With DFT-r2SCAN, we obtain for a sheet of HfTe2 [P-3m1] (3 layers) a density of states within about 0.2 eV of the Fermi level of 0.213 states/eV per atom.